Relaxed structures from a DFT study of interstitial O at the As core of the Lomer edge dislocation in GaAs (F-43m)

They can include metastable forms and reference structures, such as a clean host or a free molecule. Learned potentials proposed many of the starting structures, and made any amorphous part.

The host after the guest has left (280 As and 280 Ga atoms), relaxed in r2SCAN:
560
Lattice="19.9079 -20.1493 -2.0116 19.9108 20.1493 1.9971 0 0 16.0337" pbc="T T T"
Ga 19.926 -18.006 -0.008
As 22.023 -16.573 -0.009
As 18.046 -16.518 -0.008
Ga 20.42 -12.261 -0.01
Ga 24.416 -12.301 -0.009
Ga 16.522 -12.153 -0.012
Ga 12.605 -11.997 -0.016
As 26.503 -10.912 -0.008
As 18.514 -10.762 -0.01
As 22.438 -10.828 -0.01
As 10.59 -10.691 -0.014
As 14.615 -10.69 -0.012
Ga 8.643 -6.661 -0.006
Ga 12.605 -6.677 -0.005
Ga 16.515 -6.553 -0.013
Ga 20.396 -6.463 -0.019
Ga 24.392 -6.511 0.001
Ga 28.515 -6.456 0.017
Ga 32.591 -6.402 0.001
As 10.629 -5.353 -0.006
As 6.738 -5.209 -0.006
As 14.515 -5.222 -0.007
As 18.383 -5.021 -0.018
As 22.363 -5.019 -0.025
As 34.684 -4.971 -0.011
As 30.549 -4.907 0.008
Ga 9.41 -1.231 -0.006
Ga 11.846 -1.234 -0.004
Ga 5.551 -0.816 -0.002
Ga 15.698 -0.817 -0.007
Ga 1.527 -0.736 -0.001
Ga 19.728 -0.713 -0.013
Ga 23.796 -0.722 -0.043
Ga 27.848 -0.675 -0.044
Ga 37.301 -0.696 -0.014
Ga 33.202 -0.626 -0.013
As 26.414 -5.092 0.057
As 19.535 -19.405 1.997
Ga 22.236 -15.151 1.996
Ga 18.266 -15.103 1.996
As 24.329 -13.754 1.994
As 20.305 -13.683 1.995
As 16.452 -13.524 1.999
Ga 10.601 -9.351 1.999
Ga 18.524 -9.361 1.993
Ga 22.44 -9.388 1.998
Ga 26.495 -9.428 1.998
Ga 14.618 -9.341 1.995
As 8.617 -8 2
As 12.613 -8.028 1.997
As 24.456 -7.965 2.003
As 16.573 -7.931 1.993
As 20.471 -7.898 1.989
As 28.523 -7.933 2.014
Ga 10.624 -4.024 2
Ga 6.851 -3.851 2
Ga 14.395 -3.862 1.999
Ga 18.178 -3.614 1.993
Ga 22.145 -3.6 1.989
Ga 26.231 -3.555 1.996
Ga 34.814 -3.516 1.991
Ga 30.521 -3.385 1.991
As 8.801 -2.505 1.998
As 12.449 -2.509 2.001
As 5.122 -2.207 2.002
As 16.121 -2.212 1.997
As 20.068 -2.135 1.989
As 24.071 -2.124 1.988
As 36.975 -2.113 1.991
As 28.211 -2.041 1.995
As 32.807 -2.028 1.993
Ga 8.177 1.906 2.001
Ga 13.054 1.909 1.997
Ga 4.038 2.096 2.003
Ga 17.182 2.108 1.996
Ga 21.191 2.162 1.986
Ga 25.099 2.215 1.975
Ga 35.894 2.201 1.989
Ga 28.756 2.672 1.994
Ga 32.227 2.672 1.986
As 10.614 3.096 1.999
As 6.227 3.458 2.001
As 14.993 3.47 1.998
As 19.088 3.607 1.997
As 23.042 3.68 1.999
As 26.74 3.936 1.99
As 34.25 3.925 1.989
As 30.493 4.268 1.989
Ga 8.593 7.696 2.002
Ga 12.627 7.709 2.003
Ga 16.685 7.9 2.014
Ga 20.661 7.977 2.029
Ga 24.598 8.045 2.003
Ga 28.482 8.148 1.976
As 10.612 9.219 2.003
As 14.609 9.278 2.006
As 18.651 9.391 2.014
As 22.603 9.427 2.001
As 26.506 9.495 1.997
Ga 24.651 13.607 1.993
Ga 16.755 13.703 1.999
Ga 20.772 13.698 1.998
As 18.818 15.138 1.997
As 22.789 15.129 1.996
Ga 19.926 -18.006 4.001
As 22.022 -16.573 4
As 18.046 -16.518 4.001
Ga 20.414 -12.263 4.002
Ga 24.413 -12.305 3.999
Ga 16.524 -12.147 4.007
Ga 12.607 -11.993 4.014
As 26.5 -10.918 3.998
As 18.515 -10.754 4.004
As 22.432 -10.834 4
As 10.591 -10.689 4.014
As 14.617 -10.684 4.008
Ga 8.638 -6.663 4.007
Ga 12.597 -6.68 4.001
Ga 16.502 -6.561 4.001
Ga 20.37 -6.478 4
Ga 24.374 -6.493 3.998
Ga 28.47 -6.41 3.997
Ga 32.573 -6.387 3.997
As 10.622 -5.355 4.005
As 6.733 -5.21 4.005
As 14.504 -5.227 4.002
As 18.363 -5.031 4
As 22.324 -5.032 3.999
As 26.356 -5.005 3.998
As 34.674 -4.966 3.997
As 30.515 -4.873 3.997
Ga 9.405 -1.232 4.004
Ga 11.84 -1.234 4.005
Ga 5.549 -0.817 4.007
Ga 15.689 -0.817 4.002
Ga 1.528 -0.737 4.008
Ga 19.705 -0.733 4.001
Ga 23.729 -0.702 3.999
Ga 37.303 -0.695 3.995
Ga 27.795 -0.633 3.998
Ga 33.206 -0.624 3.996
As 7.748 0.528 4.006
As 13.49 0.531 4.002
As 3.666 0.694 4.008
As 17.563 0.702 4.001
As 21.592 0.763 4
As 25.602 0.831 4
As 35.404 0.815 3.994
As 29.253 1.334 3.998
As 31.741 1.34 3.997
Ga 10.613 4.619 4.004
Ga 6.389 4.897 4.006
Ga 14.831 4.912 4.002
Ga 18.876 5.03 4.001
Ga 22.828 5.086 4
Ga 26.651 5.313 3.998
Ga 34.347 5.298 3.997
Ga 30.5 5.567 3.997
As 8.573 6.192 4.004
As 12.649 6.2 4.002
As 16.784 6.427 4.001
As 20.791 6.516 4.001
As 24.649 6.656 3.999
As 28.494 6.834 3.998
As 32.51 6.83 3.997
Ga 10.624 10.71 4.015
Ga 14.63 10.765 4.008
Ga 18.662 10.839 4.003
Ga 22.613 10.824 3.999
Ga 26.525 10.842 3.998
As 24.57 12.24 3.998
As 12.622 12.259 4.012
As 16.652 12.253 4.004
As 20.666 12.277 4.001
Ga 22.98 16.539 4
Ga 19.002 16.567 4.001
As 21.086 18.009 4
As 19.533 -19.406 6.005
Ga 22.23 -15.152 6.005
Ga 18.256 -15.105 6.008
As 24.325 -13.755 6.004
As 20.298 -13.685 6.007
As 16.437 -13.532 6.012
Ga 18.527 -9.357 6.011
Ga 22.441 -9.387 6.001
Ga 26.496 -9.427 5.998
Ga 10.606 -9.334 6.011
Ga 14.622 -9.332 6.012
As 8.607 -8.004 6.011
As 12.618 -8.017 6.01
As 24.457 -7.965 5.994
As 16.577 -7.926 6.013
As 20.474 -7.895 6.012
As 28.524 -7.933 5.981
Ga 10.624 -4.023 6.009
Ga 6.851 -3.851 6.01
Ga 14.395 -3.862 6.007
Ga 18.178 -3.614 6.008
Ga 22.145 -3.6 6.009
Ga 26.231 -3.555 6
Ga 34.814 -3.516 6.002
Ga 30.522 -3.386 6.003
As 8.8 -2.505 6.01
As 12.449 -2.508 6.008
As 5.121 -2.207 6.011
As 16.121 -2.212 6.005
As 20.068 -2.135 6.012
As 24.071 -2.124 6.01
As 36.975 -2.114 5.999
As 28.212 -2.041 6.001
As 32.807 -2.028 6
Ga 8.176 1.906 6.01
Ga 13.054 1.908 6.008
Ga 4.037 2.096 6.012
Ga 17.182 2.108 6.005
Ga 21.191 2.162 6.014
Ga 25.099 2.215 6.024
Ga 35.894 2.201 6
Ga 28.756 2.672 6.001
Ga 32.227 2.671 6.008
As 10.614 3.096 6.009
As 6.227 3.458 6.01
As 14.993 3.47 6.006
As 19.089 3.607 6.004
As 23.042 3.68 6.001
As 26.74 3.936 6.007
As 34.25 3.925 6.003
As 30.493 4.267 6.006
Ga 8.592 7.691 6.009
Ga 12.632 7.699 6.006
Ga 16.689 7.896 5.991
Ga 20.662 7.977 5.972
Ga 24.598 8.045 5.994
Ga 28.483 8.149 6.019
As 10.617 9.204 6.008
As 14.613 9.271 6.001
As 18.652 9.39 5.991
As 22.604 9.427 5.998
As 26.507 9.496 5.999
Ga 24.647 13.606 6.003
Ga 16.748 13.704 6.008
Ga 20.769 13.698 6.004
As 18.813 15.138 6.006
As 22.785 15.128 6.004
As 26.415 -5.093 7.939
Ga 22.758 5.212 7.908
Ga 19.912 -18.006 8.01
As 22.013 -16.574 8.009
As 18.025 -16.522 8.01
Ga 20.418 -12.261 8.01
Ga 24.415 -12.301 8.007
Ga 16.522 -12.15 8.013
Ga 12.603 -11.99 8.017
As 26.502 -10.912 8.004
As 18.514 -10.76 8.011
As 22.437 -10.828 8.008
As 10.59 -10.681 8.014
As 14.615 -10.686 8.014
Ga 8.639 -6.662 8.015
Ga 12.606 -6.671 8.014
Ga 16.517 -6.55 8.019
Ga 20.397 -6.461 8.02
Ga 24.392 -6.511 7.996
Ga 28.516 -6.456 7.977
Ga 32.593 -6.405 7.991
As 10.626 -5.354 8.014
As 6.735 -5.21 8.016
As 14.516 -5.218 8.015
As 18.384 -5.019 8.021
As 22.364 -5.018 8.024
As 34.686 -4.976 8.001
As 30.551 -4.909 7.985
Ga 9.41 -1.231 8.014
Ga 11.846 -1.233 8.013
Ga 5.55 -0.816 8.015
Ga 15.698 -0.818 8.01
Ga 1.527 -0.737 8.016
Ga 19.728 -0.713 8.014
Ga 23.796 -0.722 8.041
Ga 27.848 -0.676 8.039
Ga 37.301 -0.696 8.003
Ga 33.202 -0.626 8.005
As 7.75 0.527 8.015
As 13.495 0.531 8.013
As 3.666 0.693 8.016
As 17.569 0.706 8.013
As 21.604 0.789 8.043
As 35.399 0.811 8.002
As 29.237 1.33 8.007
As 31.724 1.332 8.01
Ga 10.608 4.618 8.013
Ga 6.385 4.897 8.015
Ga 14.818 4.913 8.007
Ga 18.826 5.08 7.966
Ga 34.328 5.287 8.017
Ga 30.473 5.544 8.029
As 8.57 6.191 8.014
As 12.64 6.202 8.013
As 16.749 6.455 7.996
As 20.729 6.581 7.969
As 24.654 6.672 7.994
As 28.458 6.799 8.027
As 32.487 6.813 8.017
Ga 10.625 10.709 8.001
Ga 14.635 10.758 8.003
Ga 18.669 10.82 8.002
Ga 22.605 10.819 8.002
Ga 26.512 10.835 8.008
As 16.66 12.241 8.007
As 24.563 12.238 8.006
As 12.626 12.255 8.002
As 20.662 12.274 8.006
Ga 22.98 16.538 8.009
Ga 19.002 16.565 8.01
As 21.086 18.009 8.009
As 25.6 0.866 8.07
Ga 26.614 5.252 8.051
Ga 26.364 -3.669 9.915
Ga 21.059 2.349 9.919
As 22.883 3.886 9.915
As 19.527 -19.408 10.013
Ga 22.23 -15.151 10.013
Ga 18.254 -15.106 10.013
As 24.325 -13.753 10.012
As 20.298 -13.685 10.013
As 16.437 -13.532 10.015
Ga 18.528 -9.363 10.015
Ga 22.454 -9.382 10.013
Ga 26.506 -9.423 10.007
Ga 10.604 -9.334 10.017
Ga 14.621 -9.334 10.016
As 8.605 -8.005 10.018
As 12.618 -8.018 10.017
As 24.474 -7.958 10.009
As 16.579 -7.931 10.017
As 20.477 -7.904 10.014
As 28.526 -7.918 10.006
Ga 10.639 -4.021 10.018
Ga 14.421 -3.852 10.02
Ga 6.859 -3.848 10.02
Ga 18.235 -3.594 10.028
Ga 34.83 -3.524 10.007
Ga 30.575 -3.425 9.984
As 8.813 -2.504 10.021
As 12.467 -2.506 10.016
As 5.127 -2.207 10.02
As 16.16 -2.208 10.015
As 24.309 -2.223 9.982
As 28.344 -2.152 9.972
As 20.165 -2.13 10.012
As 36.982 -2.117 10.006
As 32.827 -2.045 10.001
Ga 8.174 1.907 10.019
Ga 13.049 1.906 10.019
Ga 4.031 2.096 10.021
Ga 17.157 2.109 10.013
Ga 35.867 2.198 10.011
Ga 24.767 2.328 9.966
Ga 32.163 2.647 10.039
As 10.61 3.095 10.019
As 6.223 3.458 10.019
As 14.976 3.474 10.017
As 18.982 3.695 9.983
As 34.2 3.903 10.02
As 30.406 4.223 10.028
Ga 8.591 7.697 10.016
Ga 12.623 7.709 10.013
Ga 16.682 7.899 10.007
Ga 20.659 7.968 9.998
Ga 24.575 8.038 10.006
Ga 28.481 8.163 10.013
As 10.61 9.22 10.014
As 14.606 9.278 10.012
As 18.65 9.385 10.009
As 22.592 9.429 10.007
As 26.49 9.489 10.011
Ga 24.647 13.604 10.012
Ga 16.758 13.695 10.013
Ga 20.771 13.693 10.013
As 18.818 15.135 10.014
As 22.787 15.126 10.013
Ga 22.267 -3.582 10.051
Ga 28.679 2.592 10.054
As 26.638 3.84 10.073
Ga 19.912 -18.006 12.017
As 22.014 -16.574 12.016
As 18.026 -16.522 12.016
Ga 20.42 -12.261 12.016
Ga 24.418 -12.3 12.015
Ga 16.522 -12.15 12.017
Ga 12.603 -11.991 12.015
As 26.504 -10.908 12.015
As 18.515 -10.761 12.017
As 22.44 -10.829 12.015
As 10.59 -10.682 12.019
As 14.615 -10.687 12.017
Ga 8.641 -6.662 12.021
Ga 12.607 -6.673 12.02
Ga 16.517 -6.554 12.019
Ga 20.396 -6.477 12.017
Ga 24.434 -6.498 12.015
Ga 28.503 -6.427 12.014
Ga 32.585 -6.396 12.014
As 10.629 -5.354 12.021
As 6.736 -5.212 12.022
As 14.519 -5.221 12.02
As 22.374 -5.055 12.016
As 18.39 -5.031 12.018
As 26.424 -5.024 12.015
As 34.687 -4.975 12.013
As 30.55 -4.891 12.014
Ga 9.426 -1.223 12.021
Ga 11.87 -1.23 12.021
Ga 25.089 -1.046 12.015
Ga 27.661 -0.931 12.014
Ga 5.552 -0.815 12.023
Ga 15.764 -0.809 12.019
Ga 1.525 -0.736 12.024
Ga 19.877 -0.732 12.018
Ga 37.293 -0.699 12.011
Ga 33.181 -0.641 12.012
As 7.754 0.526 12.023
As 13.531 0.532 12.02
As 3.666 0.693 12.025
As 17.66 0.725 12.019
As 35.381 0.803 12.011
As 21.51 1.142 12.017
As 24.029 1.115 12.016
As 29.098 1.165 12.014
As 31.633 1.263 12.013
Ga 10.605 4.622 12.021
Ga 6.385 4.899 12.023
Ga 14.809 4.919 12.019
Ga 18.821 5.083 12.018
Ga 22.749 5.175 12.017
Ga 26.614 5.301 12.015
Ga 34.328 5.29 12.012
Ga 30.469 5.551 12.014
As 8.568 6.196 12.022
As 12.634 6.21 12.02
As 16.742 6.458 12.019
As 20.731 6.572 12.018
As 24.628 6.669 12.015
As 28.465 6.823 12.015
As 32.485 6.814 12.013
Ga 10.623 10.72 12.019
Ga 14.632 10.762 12.019
Ga 18.668 10.819 12.019
Ga 22.602 10.816 12.016
Ga 26.51 10.833 12.016
As 16.66 12.241 12.019
As 24.56 12.235 12.016
As 12.626 12.262 12.018
As 20.661 12.272 12.018
Ga 22.984 16.537 12.018
Ga 19.008 16.564 12.019
As 21.09 18.008 12.017
As 19.533 -19.406 14.022
Ga 22.232 -15.151 14.02
Ga 18.258 -15.105 14.019
As 24.327 -13.752 14.019
As 20.3 -13.684 14.02
As 16.436 -13.535 14.017
Ga 18.528 -9.363 14.021
Ga 22.454 -9.382 14.018
Ga 26.506 -9.423 14.022
Ga 10.607 -9.335 14.022
Ga 14.622 -9.336 14.02
As 8.609 -8.004 14.025
As 12.62 -8.019 14.023
As 24.474 -7.958 14.021
As 16.579 -7.933 14.02
As 20.477 -7.905 14.02
As 28.526 -7.918 14.023
Ga 10.64 -4.021 14.024
Ga 14.42 -3.854 14.022
Ga 6.86 -3.848 14.023
Ga 18.235 -3.595 14.008
Ga 22.267 -3.583 13.982
Ga 34.828 -3.521 14.018
Ga 30.573 -3.423 14.044
As 8.814 -2.504 14.02
As 12.468 -2.506 14.027
As 5.128 -2.207 14.027
As 16.16 -2.21 14.024
As 24.308 -2.222 14.049
As 20.165 -2.13 14.023
As 36.982 -2.116 14.016
As 32.825 -2.043 14.023
Ga 8.174 1.908 14.026
Ga 13.048 1.907 14.021
Ga 4.032 2.096 14.028
Ga 17.157 2.111 14.024
Ga 35.867 2.198 14.011
Ga 28.679 2.592 13.975
Ga 32.163 2.647 13.987
As 10.61 3.097 14.024
As 6.224 3.459 14.027
As 14.975 3.476 14.023
As 26.637 3.84 13.957
As 34.2 3.902 14.004
As 30.405 4.223 13.999
Ga 8.592 7.699 14.026
Ga 12.623 7.711 14.026
Ga 16.682 7.9 14.03
Ga 20.659 7.968 14.036
Ga 24.575 8.038 14.025
Ga 28.481 8.163 14.017
As 10.611 9.222 14.026
As 14.607 9.279 14.027
As 18.65 9.386 14.029
As 22.592 9.429 14.025
As 26.491 9.489 14.02
Ga 24.648 13.603 14.02
Ga 16.757 13.696 14.025
Ga 20.772 13.693 14.023
As 18.819 15.135 14.023
As 22.788 15.126 14.022
Ga 26.364 -3.669 14.114
As 28.343 -2.151 14.057
Ga 21.058 2.349 14.114
Ga 24.766 2.328 14.066
As 18.981 3.696 14.054
As 22.883 3.886 14.118
As 7.75 0.527 16.031
As 13.495 0.531 16.026
As 3.667 0.694 16.033
As 17.569 0.706 16.022
As 21.604 0.789 15.99
As 35.398 0.811 16.02
As 25.6 0.867 15.963
As 29.236 1.33 16.021
As 31.724 1.332 16.017
Ga 10.608 4.622 16.03
Ga 6.386 4.899 16.031
Ga 14.816 4.916 16.033
Ga 26.613 5.251 15.978
Ga 34.327 5.285 16.007
Ga 30.472 5.543 15.999
As 8.57 6.196 16.03
As 12.638 6.207 16.03
As 16.747 6.458 16.043
As 24.653 6.671 16.036
As 28.457 6.798 16.002
As 32.486 6.811 16.008
Ga 10.623 10.72 16.033
Ga 14.633 10.763 16.033
Ga 18.669 10.821 16.035
Ga 22.605 10.819 16.03
Ga 26.513 10.835 16.023
As 16.66 12.243 16.032
As 24.563 12.237 16.025
As 12.627 12.262 16.033
As 20.663 12.274 16.029
Ga 22.985 16.539 16.025
Ga 19.009 16.565 16.026
As 21.091 18.008 16.025
Ga 18.825 5.082 16.07
Ga 22.757 5.212 16.126
As 20.728 6.582 16.066
